Calculated properties

At the HSE06 level, indium tellurate (In2TeO6) [P4_2/mnm] (carriers: electrons, level: amset-hse06, length: 40, thickness: 5, oxide: 1.5, gates: 1, supply: 1, off: -10) shows a SS (nFET) of 63 mV per decade, a NMOS DIBL of 18 mV/V, an electron mobility along the channel of 222 cm² V⁻¹ s⁻¹ and an electron–polar-phonon scattering rate in the channel of 35.3 per ps.